Calculated properties

At the HISS level, an interstitial Co atom in monoclinic hafnium oxide (P21/c, No. 14) (net spin 1 μB at charge +2 and 2 μB at charge +1) (remark: this method missed its lab check) shows a transition level above valence band (+2/+1) of 3.65 eV and a transition level below conduction band (+2/+1) of 2.92 eV.
At the DD-RSH-CAM level, a Cl atom occupying a C lattice site in zinc-blende silicon carbide shows a transition level above valence band (+3/+2) of 1.48 eV, a transition level below conduction band (+3/+2) of 0.97 eV, a transition level above valence band (+2/+1) of 1.81 eV and a transition level below conduction band (+2/+1) of 0.63 eV.